cubic intermetallic CrAl (space group Pm$\bar{3}$m, cubic); rSCAN (remark: not the ground state); cell volume per atom 14 A^3/atom
YNiO3 (space group R-3c), on the lattice of LaNiO3; HSE; calculated band-gap energy 0.0 eV